PBEsol ΔSCF on r2SCAN+rVV10 geometries run on adsorbate-free Ir(111), Cl atom (bonded to Al) of intact adsorbed AlCl3, θ = 0.98 nm⁻² (remark: its lab check passed, but had no case like this) finished: Cl 2p3/2 XPS peak position on a Fermi-referenced binding-energy scale calibrated with one measured line = 198.17 eV
HSE06 ΔSCF on r2SCAN+rVV10 geometries run on OH-terminated amorphous HfO2 (6.7 OH nm⁻²), Cl atom (bonded to Hf of the surface) of reacted HCl (split into Cl (on Hf) and H (on O)), θ = 0.84 nm⁻² (remark: its lab check passed, but had no case like this; one small patch, and a learned potential made the glass; other products may be lower) finished: BE(Cl 2p3/2) relative to E_vac of the surface prior to adsorption (single-line experimental calibration) = 203.02 eV
PBEsol ΔSCF on r2SCAN+rVV10 geometries run on bare Si(100), with buckled dimers (p(2×2)), Cl atom (in BCl2; bonded to B; one of 2 alike) of reacted BCl3 (split into BCl2 (on Si) and Cl (on Si)), coverage 0.85 per nm² (remark: its lab check passed, but had no case like this; other products may be lower) finished: BE(Cl 2p3/2) relative to E_vac of the surface prior to adsorption (single-line experimental calibration) = 204.93 eV
RPBE ΔSCF on r2SCAN+rVV10 geometries run on adsorbate-free Rh(111), Cl atom (bonded to 3 Rh of the surface) of the adsorbed product of the step TiCl4 → TiCl3* + Cl*, θ = 1.01 nm⁻² (remark: its lab check passed, but had no case like this; the product may have lower forms) finished: Cl 2p3/2 XPS peak position on a Fermi-referenced binding-energy scale calibrated with one measured line = 198.61 eV
r2SCAN ΔSCF on r2SCAN+rVV10 geometries run on amorphous SiO2 with 4.1 Si-CH3 groups/nm², Cl atom (bonded to Zr; Cl-Zr 2.34 Å; one of 2 alike) of intact adsorbed ZrCl4, θ = 0.69 nm⁻² (remark: its lab check passed, but had no case like this; one small patch, and a learned potential made the glass; at best metastable, as a reacted form is lower) finished: BE(Cl 2p3/2) relative to E_vac of the surface prior to adsorption (single-line experimental calibration) = 203.66 eV
PBEsol ΔSCF on r2SCAN+rVV10 geometries run on adsorbate-free Cu(111), Cl atom (bonded to 3 Cu of the surface) of reacted Si2Cl6 (split into Cl5Si2 (on Cu) and Cl (on Cu)), θ = 1.14 nm⁻² (remark: its lab check passed, but had no case like this; other products may be lower) finished: Cl 2p3/2 XPS peak position on a Fermi-referenced binding-energy scale calibrated with one measured line = 198.36 eV
r2SCAN ΔSCF on r2SCAN+rVV10 geometries run on amorphous Al2O3 with 7.2 OH per nm², Cl atom (bonded to Si; Cl-Si 2.06 Å; one of 2 alike) of intact adsorbed SiCl4, coverage 0.90 per nm² (remark: its lab check passed, but had no case like this; one small patch, and a learned potential made the glass; the surface is metastable, as it has a lower form; a bond of the surface opens) finished: BE(Cl 2p3/2) relative to E_vac of the surface prior to adsorption (single-line experimental calibration) = 204.61 eV
r2SCAN ΔSCF on r2SCAN+rVV10 geometries run on Ru(0001) surface with a 1/4 ML p(2×2) oxygen adlayer in hcp hollow sites, Cl atom (bonded to Zr) of intact adsorbed ZrCl4, θ = 0.99 nm⁻² (remark: its lab check passed, but had no case like this) finished: Cl 2p3/2 XPS peak position on a Fermi-referenced binding-energy scale calibrated with one measured line = 198.43 eV
PBEsol ΔSCF on r2SCAN+rVV10 geometries run on Mo(110)-(2×1)-O (θ = 1/2, 3-fold hollow sites), Cl atom (bonded to 3 Mo of the surface) of reacted AlCl3 (split into AlCl2 (on O) and Cl (on Mo)), θ = 0.89 nm⁻² (remark: its lab check passed, but had no case like this; other products may be lower) finished: Cl 2p3/2 XPS peak position on a Fermi-referenced binding-energy scale calibrated with one measured line = 199.09 eV
RPBE ΔSCF on r2SCAN+rVV10 geometries run on bare NiSi(010), in the setting Pnma, whose b is the shortest axis, Cl atom (bonded to Al, and to Si of the surface) of intact adsorbed AlCl3, coverage 0.89 per nm² (remark: its lab check passed, but had no case like this; the thin slab distorts; the surface is metastable, as it has a lower form) finished: Cl 2p3/2 XPS peak position on a Fermi-referenced binding-energy scale calibrated with one measured line = 199.47 eV
PBEsol ΔSCF on r2SCAN+rVV10 geometries run on bare Al(111), Cl atom (bonded to Al of the surface) of adsorbed atomic Cl, coverage 0.91 per nm² (remark: its lab check passed, but had no case like this) finished: Cl 2p3/2 XPS peak position on a Fermi-referenced binding-energy scale calibrated with one measured line = 198.20 eV
HSE06 ΔSCF on r2SCAN+rVV10 geometries run on clean amorphous InGaZnO4 surface, Cl atom (bonded to Ga) of intact adsorbed GaCl3, θ = 0.86 nm⁻² (remark: its lab check passed, but had no case like this; one small patch, and a learned potential made the glass; partly dissociated, with a bond stretched by over 18%) finished: BE(Cl 2p3/2) relative to E_vac of the surface prior to adsorption (single-line experimental calibration) = 204.32 eV